r2SCAN predicts that Na₂CrTi₂Se₆ in P1̄, triclinic has a Na a-axis RMS displacement at 298 K of 0.158 angstrom, a root-mean-square displacement of sodium atoms along b at 298 K of 0.154 angstrom, an rms thermal displacement of Na atoms parallel to c at 298 K of 0.130 angstrom, a Cr a-axis RMS displacement at 298 K of 0.087 angstrom, a root-mean-square displacement of chromium atoms along b at 298 K of 0.087 angstrom and an rms thermal displacement of Cr atoms parallel to c at 298 K of 0.101 angstrom.
r2SCAN gives Cd₂GeSiP₄ in I4̄, tetragonal (remark: signs depend on the cell's orientation) an ionic part of the EO coefficient r41 of 0.03 pm/V, an ionic part of the EO coefficient r63 of 0.02 pm/V, an ionic part of the EO coefficient r51 of -0.07 pm/V and an ionic part of the EO coefficient r13 of -0.12 pm/V.
r²SCAN + spin-orbit coupling predicts that wurtzite GaSb in P63mc (remark: The undoped crystal's own electrons and holes change the coefficient by 10 μV/K or more up to 10¹⁹ per cm³ at 600 K and up to 10¹⁹ at 900 K, and the second set's often at heavier doping and lower temperature too. Those values, of which some even have their sign reversed, hang on the gap, and on giving electrons and holes the same relaxation time. r2SCAN usually makes a gap too narrow. HSE06 gives these bands a gap of 0.50 eV) has an intrinsic Seebeck coefficient along the a axis at 300 K of -143 μV/K, an intrinsic Seebeck coefficient along the a axis at 600 K of -177 μV/K, an intrinsic Seebeck coefficient along the a axis at 900 K of -174 μV/K, an undoped c-axis Seebeck coefficient at 300 K of 177 μV/K, an undoped c-axis Seebeck coefficient at 600 K of 14 μV/K and an undoped c-axis Seebeck coefficient at 900 K of -119 μV/K.
r2SCAN predicts that Cu2GaAlS4 in I-42m has a wavenumber of the most intense Raman band of 331 1/cm, an area percentage of the strongest Raman peak of 47, a scattering efficiency of the most intense Raman band of 2200 ×10⁻⁹ per cm per sr, a total Raman scattering efficiency of 4800 ×10⁻⁹ per cm per sr and a ⟨ε∞⟩ of 6.59.